We ran r2SCAN+D4 on CuC4N3 (space group P-1) and found that its total magnetic moment per atom is 0.00 μ_B/atom.
When Be2GeO4 (space group P-1) (temperature: 300, bands: hse06, carriers: electrons, doping: 19) is calculated with strained cells' stresses (r2SCAN), the longitudinal elastic stiffness given to AMSET is 279 GPa.
When IrHfSi (space group Pnma) is calculated with GGA-PBEsol, the ωln is 14.9 meV, the London magnetic penetration depth of the defect-free crystal is 91 nm, the clean-limit coherence length is 52 nm, the superconducting gap anisotropy on the Fermi surface is 24 % and the λ⟨ω²⟩ is 296 meV².
We ran HSE on KCdI (space group P4/nmm) and found that its computed E_gap is 3.17 eV.
We ran r2SCAN+rVV10 on bismuth oxychloride (BiOCl) (space group Pnma) and found that its total magnetic moment per atom is 0.00 μ_B/atom.
When Ta₃Ba₂TlO₁₀ (space group P4/mmm) is calculated with r²SCAN, the total magnetic moment per atom is 0.00 μ_B/atom.
When SnZnLa₂O₆ (space group R3̄) is calculated with r2SCAN, averaged at 300 K, the mean hole effective mass mh* is 1.31 m₀.
We ran optB86b-vdW on ThNBr (space group P4/nmm) and found that its density is 8.57 g/cm³ and its energy relative to competing phases is -310 meV atom⁻¹.